{"compound": "atomic H adsorbate on the Si termination of NiSi2(111) after preadsorption of CH3 to a surface density of 5.2 per nm²", "system": "in-plane cell area 1.15 nm²", "method": "rev-vdW-DF2", "shortest bond from adsorbate H to surface Si [Å]": 1.51}
{"compound": "Si2H6 adsorbed at the bare (0001) face of β-Si3N4", "system": "molecular adsorption, coverage 0.67 nm⁻²", "method": "r²SCAN+rVV10", "remark": "the surface is metastable, as it has a lower form; at best metastable, as a reacted form is lower in r2SCAN+rVV10", "shortest bond from adsorbate H to surface Si [Å]": 1.65, "largest change in Si-H bond length on adsorption [Å]": 0.075, "largest change in Si-Si bond length on adsorption [Å]": -0.001}